Q: What does r2SCAN meta-GGA give for CaAg2(SeO3)2 (C2/m)?
A: The cell volume per atom is 14 A^3/atom.